compound	symmetry	case	functional	result
AuCu3-type YSn3	Pm-3m	(111) surface, 8.0 Å film	DFT-r2SCAN	surface energy 0.44 J/m^2
trigonal dititanium carbide(11-20) surface	R-3m	slab thickness = 7.6 Å	DFT-PBEsol	electron work function 3.15 eV
Sn2GeSi	R3m	-	DFT-PBEsol	formation energy from the elements 0.09 eV per atom
γ′-TaCo3	-	Nb-on-Ta substitution, substituted fraction x = 1/8	DFT-PBE	near-Fermi-level density of states (DOS, window half-width ≈ 0.4 eV) 1.052 states/eV per atom